When hexagonal Sc₄GeN₃ (P6₃/mmc) is calculated with DFT (r2SCAN), the calculated bandgap is 0.00 eV.
When orthorhombic thorium hafnium nitride (ThHf₄N₆) (Cmcm) is calculated with r²SCAN+rVV10, the net spin moment is 0.00 μ_B/atom.
We ran DFT (r2SCAN) on triclinic intermetallic Fe₄Ni₃(013) surface (P-1) and found that its surface formation energy is 2.30 J m⁻².
When rhombohedral sodium hexabromorhenate (R-3) is calculated with r²SCAN+rVV10, the atomic volume is 28.4 Å³/atom.
When orthorhombic Ti₄SiN₂ (Cmcm) is calculated with anisotropic Eliashberg theory in r²SCAN, the T_c (anisotropic Eliashberg, r2SCAN, any SOC correction included) is 0.7 K.
When Bi3AsS3 (R3m) is calculated with DFT (r2SCAN), the net spin moment is 0.00 μ_B/atom.
We ran r²SCAN+rVV10 on orthorhombic lanthanum rhodium sulfide (LaRhS₃) (Pnma) and found that its heat of formation is -1.59 eV atom⁻¹.
When trigonal Cd₃Te₂S (P3m1) is calculated with Boltzmann equation in r²SCAN, the Wigner coherence term as a fraction of the total lattice thermal conductivity at 300 K (r2SCAN, Boltzmann transport) is 2.29 %, the κ_ph anisotropy ratio (max/min, 300 K, r2SCAN-BTE) is 1.04, the lattice thermal conductivity along the least conductive direction at 300 K (BTE, r2SCAN) is 3.52 W/(m·K), the mean fractional phonon linewidth at T = 300 K from r²SCAN Boltzmann transport calculations is 2.97 % and the lattice thermal conductivity (κ_xx + κ_yy + κ_zz)/3 at 300 K in r2SCAN is 3.61 W/(m·K).
When tetragonal ZrOTe (P4/nmm) (start: r²SCAN) is calculated with GW (G0W0 from r²SCAN), the calculated bandgap is 1.48 eV.
We ran DFT (r2SCAN) on monoclinic AlSi₃C₃N(010) surface (Pm) (remark: may be polar) and found that its surface formation energy is 2.98 J m⁻².
We ran r²SCAN+U on monoclinic lead chromium oxide (Pb₃CrO₆) (P2₁/m) and found that its net spin moment is 0.00 μ_B/atom.
We ran r²SCAN+rVV10 on trigonal ordered MoSe₁.₅S₀.₅ (P3m1) and found that its ρ is 6.39 g/cc, its energy relative to competing phases is 7 meV/atom and its atomisation energy per atom is 4.67 eV atom⁻¹.
We ran Meep, on r²SCAN+rVV10 on AuGaSn (P4/nmm) and found that its 193 nm extinction ratio as a wire-grid polarizer is 9.0 dB and its 193 nm transmittance as a wire-grid polarizer is 24 %.
When Ti2PTe2 (R-3m) is calculated with optB86b-vdW, the ρ is 5.85 g/cc, the energy relative to competing phases is -20 meV/atom and the density of states at the Fermi level is 0.47 per eV per atom.
When orthorhombic copper manganese vanadium oxide (CuMnVO₄) (Cmcm) (start: r²SCAN) is calculated with G0W0 from r²SCAN, the r2SCAN+G0W0 band gap is 1.90 eV, the minimum spin-conserving direct band gap (r2SCAN+G0W0) is 2.00 eV, the exchange splitting of the conduction band minimum from G0W0 on top of r2SCAN is 0.00 eV and the spin splitting ΔE_VBM (G₀W₀/r²SCAN) is 0.00 eV.
When rhombohedral TiFe₃Bi₃BaO₁₂ (R3) is calculated with r²SCAN+U, with HSE06's ε∞, the highest zone-centre phonon wavenumber with the longitudinal-optical (LO) correction is 772 cm-1 and the inverse effective dielectric constant (1/ε_∞ − 1/ε_0) is 0.1489.
When orthorhombic zinc platinum oxide (ZnPt₃O₆) (Cmmm) is calculated with r²SCAN+U, the bulk modulus K is 221 GPa.
When O3-type sodium chromite (double counting: following, kelvin: 600) is calculated with r²SCAN+DMFT at 600 K, paramagnetic, the DMFT spectral gap in the paramagnetic state is 3.0 eV, the largest persistent on-site moment along one axis in the paramagnetic DMFT solution is 2.90 Bohr magnetons and the maximum root-mean-square z component of the instantaneous local moment in DMFT is 3.04 Bohr magnetons.
We ran r²SCAN+rVV10 on orthorhombic silicon monotelluride (Cmc2₁) and found that its ρ is 4.51 g/cc, its energy relative to competing phases is 58 meV/atom and its atomisation energy per atom is 3.68 eV atom⁻¹.
We ran hybrid DFT (HSE06) on Zn2InPN4 (I-4) and found that its calculated lowest direct bandgap is 3.27 eV.
We ran DFT (r2SCAN) on the (010) facet of orthorhombic terbium cobalt germanide (Tb₂Co₃Ge₅) (Ibam) and found that its surface formation energy is 1.21 J m⁻².
We ran r²SCAN+rVV10 on rhombohedral strontium bismuth telluride (SrBi₂Te₄) (R-3m) and found that its net spin moment is 0.00 μ_B/atom.
We ran r²SCAN+rVV10 on triclinic ZnHPO₄·H₂O (P-1) and found that its net spin moment is 0.00 μ_B/atom.
When double perovskite TiZnGd₂O₆ is calculated with DFT (r2SCAN), the heat of formation is -3.24 eV atom⁻¹.